Calculated properties

r²SCAN+rVV10 gives a neutral Al atom on Ga's site in clean GaN(0001)-2×2 with Ga adatoms, strained by −3.0% in its plane (periodic surface cell, 0.99 nm²) a mean length of the Al atom's bonds to the host (in an adatom's place) of 2.45 Å, a mean length of the Al atom's bonds to the host (in the top atomic layer (a site that bears an adatom)) of 2.02 Å, a mean length of the Al atom's bonds to the host (in the top atomic layer (a threefold site)) of 1.81 Å, a mean distance from Al in the third atomic layer to its bonded host neighbours of 1.85 Å and a mean length of the Al atom's bonds to the host (in the fifth atomic layer) of 1.86 Å.